RPBE ΔSCF on r2SCAN+rVV10 geometries run on Mo(110)-(2×1) with 0.5 ML of O in threefold hollow sites, surface Mo atom (bonded to 10 Mo, and to O and N of the adsorbate; 1.1 Å below the adsorbate-free surface's top heavy atom; Mo-Mo 2.63 to 3.20 Å, Mo-adsorbate O 2.02 Å, Mo-adsorbate N 2.14 Å) beside intact adsorbed NO, at a coverage of 0.89/nm² (remark: a bond of the surface opens) finished: E_B(Mo 3d5/2) (E_F = 0, calibrated to one experimental line) = 228.07 eV, molybdenum 3d5/2 core-electron binding energy shift (ΔCEBE) from the same level in the substrate = 0.17 eV